First-principles data

## RuCoSi (P4/nmm, no. 129), biaxially strained by +3% in the (001) plane
DFT-PBEsol results
density of states within about 0.2 eV of the Fermi level: 1.078 states/eV per atom
spin polarisation near the Fermi level: 15.18 %
largest spin moment on one atom: 0.556 μB
mean in-plane stress, positive in tension: 9.452 GPa

## LaYSc2O6 (P4/mmm, no. 123)
DFT-r2SCAN results
calculated smallest direct gap: 3.041 eV

## Mo4Cu3 (Fmmm, no. 69), using the Mo4Ag3 cell parameters
r2SCAN+SOC results
density of states within about 0.2 eV of the Fermi level: 0.785 states/eV per atom

## CdSc2HfO6 (P-6m2, no. 187)
vdW-DF-cx results
density of states within about 0.2 eV of the Fermi level: 0.104 states/eV per atom

## Rb2PdSSe (C2/m, no. 12), C2/m ordering, 50% unlike pairs
DFT-HSE06 results
density: 4.572 g/cm³
mean distance to the nearest neighbour: 2.825 Å
lattice constant a: 13.47 Å
lattice constant b: 10.06 Å
lattice constant c: 8.398 Å
β of the conventional cell: 97.62 °

## CaTi2O4 (Cmcm, no. 63), [100], [001] shear strain component = +1.5%
DFT-r2SCAN results
density of states within about 0.4 eV of the Fermi level: 0.425 states/eV per atom
energy relative to the unstrained cell: 0.773 meV/atom
shear stress: 1.517 GPa

## ordered NaTa0.5Nb0.5O3 (R3, no. 146)
evGW@r2SCAN results
calculated band gap: 5.0 eV

## ordered Cd0.4Hg0.6Te (R3m, no. 160)
DFT-r2SCAN results
volume: 35 Å³ per atom

## Pb2Sn2SeTe3 (C2/m)
vdW-DF3-opt1 results
calculated smallest direct gap: 0.243 eV

## Cd7Cu (Cmmm, no. 65)
HISS results
calculated band gap: 0.0 eV

## AgZnNbO4 (C2), C2 order
DFT-r2SCAN results
mean electron effective mass: 2.05 electron masses

## TiW4 (I4/m, no. 87)
LAK results
density of states within about 0.2 eV of the Fermi level: 0.563 states/eV per atom

## CdBiSeS (R3m)
WC results
density of states within about 0.2 eV of the Fermi level: 0.545 states/eV per atom

## FeNi2Ga (P4/mmm, no. 123), under 2.5 GPa
HSEsol results
density of states within about 0.2 eV of the Fermi level: 0.234 states/eV per atom
spin polarisation near the Fermi level: 7.91 %
largest spin moment on one atom: 3.186 μB

## Sn5Pb3Si2 (Imm2, no. 44)
MVS results
density of states within about 0.2 eV of the Fermi level: 0.031 states/eV per atom

## NaGaTe2 (P-4m2, no. 115), using the AgGaTe2 cell parameters
DFT-r2SCAN results
mean distance to the nearest neighbour: 2.662 Å
mean distance from the Na site to its 4 nearest neighbours: 2.829 Å

## C5H9Cl4Hg2NO2 (P1, no. 1)
HSE06+D3 results
remark: doubtful
hole mass (harmonic mean over directions): 6.062 m_e

## Nb5Mn4Rh (P4/mmm, no. 123)
DFT-r2SCAN results
calculated band gap: 0.0 eV

## Ba2MgSe2F2 (P-4m2, no. 115)
HSE12 results
calculated smallest direct gap: 3.954 eV

## RbCrI3 (C2/m, no. 12), spin-unpolarized
DFT-r2SCAN results
calculated band gap: 0.0 eV

## Mg3CdHf4Pd6 (Pm)
DFT-r2SCAN results
formation energy: -0.5 eV per atom

## Ti2NbSiGe5 (C2, no. 5), under 8 GPa
PBEsol+DMFT results
largest lasting moment of a d shell in the paramagnet: 0.094 μB
largest instantaneous moment of a d shell: 1.719 μB
mass enhancement of the quasiparticles: 1.091

## Hg2Zn5O7 (I-4m2, no. 119)
DFT-PBEsol results
remark: without LO-TO splitting
highest zone-center phonon frequency: 514 cm⁻¹

## layered lithium chromite (R-3m, no. 166), uniaxially strained by -0.8% along [0001]
MACE-MPA-0 (machine-learned potential) results
remark: not the ground state
lowest optical phonon at the zone centre (negative if imaginary): 158.4 cm⁻¹